We ran LDA on monoclinic ordered KGa0.5In0.5O2 (space group P2/m) (remark: doubtful: it includes the strain energy of another functional's geometry) and found that its formation energy is -2.0 eV/atom.